With r2SCAN+rVV10, we obtain for an inhibitor layer of iodoethane (bound by EtI → C2H5* + I*) on bare TiN(100) (1.78 nm² cell, 0.6 molecules per nm²) (remark: its electronic state is in doubt) a mean interatomic distance of the C-Ti bonds to the surface of 2.16 angstrom, a Bader charge of the largest adsorbed moiety of a molecule, averaged over the molecules of -0.52 e and a dipole moment change per cell with respect to the uninhibited surface (positive end outward = positive) of -1.00 e Å.